Computed values

* clean Si(001)-2×1, band of the wag of SiH2 bonded to C and Si (mixed with the C-Si stretch of SiH2 bonded to C and Si; one mode per cell) at the reacting site after the step Si2H6(g) → Si2H5* + H* (at the two atoms of one dimer (bare Si and bare C)), 2.4 nm² cell: r2SCAN+rVV10 (remark: not checked against measurements; this method's intensities are noisy on Si and Ge, and weak ones by twofold or more; the product may have lower forms) infrared intensity per cell for polarization perpendicular to the surface 20 km/mol
* hydroxylated (101) face of α-cristobalite SiO$_{2}$ with 4.9 OH nm⁻² present as single silanols, band of the O-H stretch of OH bonded to two Hf (one mode per cell) at the reacting site after the step Hf-O-H* + HfCl4 → Hf-O-HfCl3* + HCl (earlier: HfCl4 binds at O-H and loses Cl as HCl, then H2O replaces the grafted group's Cl with OH, releasing HCl (three times)), 1.6 nm² cell: rev-vdW-DF2 (remark: not checked against measurements; the product may have lower forms) infrared intensity per cell for polarization perpendicular to the surface 2.8 km/mol
* β-Si$_{3}$N$_{4}$(10$\bar{1}$0) surface terminated with 4.5 NH$_{2}$ and 4.5 NH per nm², band of the scissor of NH2 bonded to Si (6 modes per cell), 1.3 nm² cell: r2SCAN+rVV10 (remark: not checked against measurements) infrared intensity per cell for polarization perpendicular to the surface 130 km/mol